With r²SCAN+rVV10, we obtain for SnGeSe2(1 1 0) (No. 26) a surface energy per unit area of 0.37 J/m2.
Calculations on KHf2Se4 (No. 11) with r²SCAN+rVV10 yield an elastic shear modulus of 21 GPa and an elastic modulus (E) of 53 GPa.
With r2SCAN meta-GGA, we obtain for Nb2Fe3Si (No. 194) an E_form of -0.35 eV per atom.
Calculations on double perovskite strontium aluminum tantalate with HSE06 hybrid DFT yield a calculated minimum direct band gap of 5.22 eV and a calculated band gap including spin-orbit coupling of 5.12 eV.
With r²SCAN+rVV10, we obtain for Be4TeSe3 (No. 121) a magnetization M of 0.00 Bohr magnetons per atom.
With r2SCAN meta-GGA, we obtain for LiLaLuBiO6(0 1 1) (No. 4) a surface energy per unit area of 0.91 J/m2.
Calculations on Be13Se15 (Cm) with r²SCAN+rVV10 yield a crystal density of 4.28 g/cm^3, an energy above the convex hull of competing phases of 46 meV per atom and an E_coh per atom of 4.08 eV per atom.
Calculations on RbY2AsTe2 (No. 164) with r²SCAN+rVV10 yield a V/N of 32.0 Å³ per atom.
With r2SCAN meta-GGA, we obtain for the (010) surface of Ti3TaO3N (Pmm2) a surface energy per unit area of 2.04 J/m2.
With HSE06 hybrid DFT, we obtain for Na2HgSiO4 (No. 7) a calculated minimum direct band gap of 3.17 eV.
With r²SCAN+rVV10, we obtain for Nb3Si2Se6F6(0001) (No. 150) a surface energy per unit area of 0.05 J/m2.
With r2SCAN meta-GGA, we obtain for Na3CaPt6B2 (No. 191) an elastic shear modulus of 34 GPa and an elastic modulus (E) of 90 GPa.
With G0W0 with spin-orbit coupling, we obtain for PbSiO4 (No. 141) a calculated band-gap energy of 2.16 eV.
Calculations on stannite Cu2CdSiTe4 with r²SCAN+rVV10 yield an elastic shear modulus of 24 GPa and an elastic modulus (E) of 62 GPa.
Calculations on K3Na2In4I9 (No. 139) with r²SCAN with spin-orbit coupling yield a signed inversion gap at the r2SCAN level (positive if normal, negative if inverted) of 1.56 eV.
With r2SCAN meta-GGA, we obtain for La2LuThN4(1 1 1) (No. 10) a work function Φ of 1.46 eV.
With r2SCAN meta-GGA, we obtain for Nb15VMn15Si(10-14) (No. 160) (spin-unpolarized) a surface energy per unit area of 2.77 J/m2.
With r2SCAN meta-GGA, we obtain for Mg2BN2Br (P-6m2) a V/N of 15.8 Å³ per atom.
Calculations on the (11-1) surface of HfTiO4 (P2/c) with r2SCAN meta-GGA yield a H2 adsorption energy ΔE_ads in the molecular state from r2SCAN of -0.21 eV.
Calculations on LiCu3AlSbO6(11-20) (No. 149) with r2SCAN meta-GGA yield a valence band maximum below the vacuum level of 5.12 eV.
Calculations on Ba2ScSbO3 (No. 129) with r²SCAN+rVV10 yield a V/N of 20.6 Å³ per atom.
With r²SCAN+D4, we obtain for AsPSe3 (No. 14) an elastic shear modulus of 9 GPa and an elastic modulus (E) of 22 GPa.
Calculations on NaRh2B2 (Fddd) with r2SCAN meta-GGA yield a crystal density of 5.95 g/cm^3, an E_coh per atom of 5.20 eV per atom and a density of states at the Fermi energy of 0.212 per eV per atom.
With r2SCAN meta-GGA, we obtain for titanium mononitride (TiN) an elastic shear modulus of 203 GPa and an elastic modulus (E) of 495 GPa. In the lab, it shows a shear modulus of 192 GPa (cubic) and a Young's modulus of 440 GPa.